Computed values

r2SCAN+U run on Ca2Mn(BO3)2 (C2/m) finished: elastic constant (C11) = 222 GPa, elastic constant (C12) = 69.8 GPa, elastic constant (C13) = 84.9 GPa, elastic constant (C22) = 254 GPa, elastic constant (C23) = 65.9 GPa, elastic constant (C33) = 171 GPa